With detailed balance with unit sticking on r²SCAN+rVV10//rev-vdW-DF2, we obtain for CH2NH/θ-CuAl2(001) (Al-terminated) (remark: the same calculation in rev-vdW-DF2 missed its lab check on binding energies) a log₁₀ of the desorption rate coefficient in s⁻¹ at 200 °C of -11.6, a log₁₀ of the desorption rate coefficient in s⁻¹ at 300 °C of -6.5 and a log₁₀ of the desorption rate coefficient in s⁻¹ at 400 °C of -2.9.